Calculations on O diffusing outward at the Si/Ti-terminated (131) surface of TiSi$_{2}$ in the C54 structure (axes a < b < c, the most weakly bound atom of an adsorbed layer of 9.5 O atoms/nm² (7 per cell), with the others left on the surface, from its most stable site 2.15 to 4.3 Å deep to that up to 2.15 Å deep) with r²SCAN+rVV10 on rescaled rev-vdW-DF2 geometries (remark: not checked against measurements; a lower route may have been missed; not the effective barrier, as the route passes a lower minimum that would trap the atom) yield an energy of the saddle point relative to the starting site (without zero-point energy) of 0.42 eV.